amorphous mixed oxide of indium, gallium and zinc in the atomic proportions 2:3:1, O atom (bonded to 3 Ga; 2.81 Å from the defect) at an O vacancy holding two H (charge +2; as one H on metal and a hydroxyl; the missing O was bonded to 1 In and 2 Ga; nearest metals Ga at 1.9 Å, In at 1.9 Å, Ga at 3.1 Å, Ga at 3.2 Å and Ga at 3.6 Å); r²SCAN (remark: such values missed their lab check; a learned potential made the glass; includes a lasting rearrangement of the glass); ¹⁷O NMR quadrupolar coupling parameter C_Q -2.07 MHz; asymmetry parameter η of the electric field gradient tensor 0.81
ditungsten nitride (I4_1/amd), freestanding 0.78-nm-diameter nanowire oriented along the [110] direction, 24 atoms/cell, cell formula W16N8; r²SCAN (remark: partly reconstructed from the ideal cut; magnetic here, unlike the bulk, perhaps spuriously; functionals differ widely on its moments; its moments gain little, and may vanish with more k-points); density of states at the Fermi level 0.368 states/(eV atom)
a-In-Zn-O (cation ratio In:Zn = 1:3), O atom (bonded to 1 In and 3 Zn; 2.64 Å from the defect) at an O vacancy holding two H (charge +2; as one H on metal and a hydroxyl; the missing O was bonded to 1 In and 3 Zn; nearest metals In at 1.9 Å, Zn at 2.2 Å, Zn at 2.2 Å, Zn at 2.3 Å and In at 3.3 Å); HSE06 on r2SCAN geometries (remark: such values missed their lab check; a learned potential made the glass); ¹⁷O NMR quadrupolar coupling parameter C_Q -1.76 MHz
ScF3(100) at its fivefold site, reaction Sc* + 3 F* + 2 CF3COOH(g) → Sc vacancy + ScF(CF3COO)2(g) + 2 HF(g) at a top Sc atom (originally bonded to 5 F), 1.62 nm² cell; rev-vdW-DF2//r2SCAN+rVV10 (remark: r2SCAN+rVV10 missed its lab check on which materials etch; includes a rearrangement of the surface; the vacancy's form may be peculiar to r2SCAN+rVV10); overall reaction energy per atom removed 4.71 eV
β-Si3N4(0001) with 6.0 NH2 and 6.0 NH per nm², band of the symmetric N-C stretch of CH3 bonded to N (mixed with the rock of CH3 bonded to N; 2 modes per cell) at the reacting site after the step N-H* + SiMe2(NMe2)2 → N-SiMe(NMe2)2* + CH4, 1.5 nm² cell; r2SCAN+rVV10 (remark: the product may have lower forms); relative weight of the specified vibration in the band 60 %
single Rh adatom at a square-microfacet (A-type) step on the Pt(111) surface; transition-state theory on r2SCAN+rVV10 with PBEsol's prefactor (remark: this method missed its lab check on barriers; functionals disagree on its spin; the slab's magnetism may be an artefact); single-path rate of terrace migration by hopping at 25 °C 1.9e+09 s⁻¹; single-path rate of terrace migration by hopping at 100 °C 8.1e+09 s⁻¹; single-path rate of terrace migration by hopping at 250 °C 4.2e+10 s⁻¹; single-path rate of terrace migration by hopping at 400 °C 1e+11 s⁻¹
aminated monoclinic HfO2(001), with 3.8 bridging NH2 and 3.8 bridging OH per nm², surface Hf atom (bonded to 5 O and N, and to O of the adsorbate; 1.2 Å below the adsorbate-free surface's top heavy atom) beside intact adsorbed HCOOH, coverage 0.95 per nm²; r2SCAN ΔSCF on r2SCAN+rVV10 geometries (remark: its lab check passed, but had no case like this; the surface is metastable, as it has a lower form; its calibration, in a metal, may not carry over; at best metastable, as a reacted form is lower; less sure for a transition metal in a compound); Hf 4f7/2 BE (vs. E_vac of the adsorbate-free surface, one-point calibration to experiment) 20.72 eV
c-boron monophosphide, N in an interstitial position (N_{i}), charge state -1, free-carrier scattering neglected; HSE06 (partly with r2SCAN force constants) + T-matrix and Boltzmann transport (remark: the same calculation in r2SCAN missed its lab check on dopants that give free carriers; may not be converged in the phonon mesh; from a small supercell, whose images affect the defect strongly; rough, as an atom is too loosely held to be harmonic); lattice thermal conductivity (LTC) with 1 × 10^17 defects/cm^3 at T = 300 K 535 W/mK; lattice thermal conductivity at 300 K for a defect concentration of 1 × 10¹⁸ cm⁻³ 526 W/mK; 300 K lattice thermal conductivity at a defect density of 1E19 cm-3 465 W/mK; lattice thermal conductivity at 300 K for a defect concentration of 1 × 10²⁰ cm⁻³ 279 W/mK; κL at 300 K with 1 × 10²¹ defects/cm³ 101 W/mK
the gas-phase protolysis WF4I2 + HI → WF3I3 + HF; PBE0-D3(BJ)//ωB97X-D3(BJ) (remark: the same calculation in ωB97M-V missed its lab check on activation energies); enthalpy of the singlet transition state relative to the separated reactants at 298 K 110.4 kJ mol⁻¹
indium gallium zinc oxide (P2/m), complex of Zn-site Li and Zn-site Mg (LiZn–MgZn), Ga and Zn ordered in rows, charge +1, spin 1, about Cs symmetry, nucleus: O with 1 Li at 1.92 Å and 3 In at 2.14 to 2.15 Å, 2.84 Å from the atom with the most spin; PBEsol on HSE06 geometries; isotropic part of the ¹⁷O hyperfine tensor -4.42 MHz; electron–nuclear dipolar coupling constant T for ¹⁷O (A∥ = A_iso + 2T) 4.83 MHz; ¹⁷O CQ 1.73 MHz; atomic spin population (Voronoi partitioning) 0.123 electrons
the aqueous cleavage of the Al-O bond of Al(OH)2(H2O)-OAl(OH)2(H2O) (a cluster model of Al2O3) by NH3, 3 further explicit waters, etchant at 1 mol/L, a path on which the metal first binds the new group; r2SCAN-D4/SMD//B3LYP-D4 (remark: this method missed its lab check; includes the metal's uptake of water; the metal may hold too few waters; forms with a further bridge, which can be much lower, were left out); Gibbs free energy of the product complex relative to the separated reactants at 25 °C -10.9 kJ mol⁻¹
hydroxylated monoclinic ZrO2 (-111) facet with 4.5 μ-OH groups per nm², N atom (bonded to 2 C and Si, and to Zr of the surface; one of 2 alike) of intact adsorbed SiH(NMe2)3, coverage = 0.75/nm2; PBEsol ΔSCF on r2SCAN+rVV10 geometries (remark: its lab check passed, but had no case like this; a bond of the surface opens); N 1s BE (vs. E_vac of the adsorbate-free surface, one-point calibration to experiment) 404.01 eV